First-principles data

wurtzite AlN, Ru atom occupying an Al lattice site, charge -2, spin 3/2, about C3v symmetry, nucleus: Ru with 4 N at 2.16 to 2.21 Å, part of the defect and with the most spin / HSE06 (remark: not checked against measurements) / ¹⁰¹Ru NQCC (eQV_zz/h): 10.2 MHz / asymmetry parameter η: 0.00